- trigonal LaPtAsO$_{6}$ in P312: MACE-MPA-0 (machine-learned potential) volume 13.3 Å^3/atom